SrZn2As2 (space group P-3m1); r²SCAN shifted to the HSE06 gap; calculated onset above band gap: 0.60 eV; onset of direct absorption at 10 per μm: 2.40 eV; direct absorption at 589 nm: 4.1 per μm; efficiency of an ideal solar cell 0.5 μm thick by direct absorption: 18.9 %
AgScTe2 (space group P2/m, No. 10); r²SCAN+rVV10 shifted to the HSE06 gap; calculated onset above band gap: 0.63 eV; onset of direct absorption at 10 per μm: 1.81 eV; direct absorption at 589 nm: 22 per μm; efficiency of an ideal solar cell 0.5 μm thick by direct absorption: 16.4 %
Nb2SiTe4 (space group P2_1/c, No. 14); r²SCAN+rVV10 shifted to the HSE06 gap; calculated onset above band gap: 0.26 eV; onset of direct absorption at 10 per μm: 1.19 eV; direct absorption at 589 nm: 27 per μm; efficiency of an ideal solar cell 0.5 μm thick by direct absorption: 7.6 %
NaCrNpO6 (space group C2/c, No. 15); r²SCAN shifted to the HSE06 gap; calculated onset above band gap: 0.18 eV; onset of direct absorption at 10 per μm: 3.28 eV; direct absorption at 589 nm: 0.00 per μm; efficiency of an ideal solar cell 0.5 μm thick by direct absorption: 13.2 %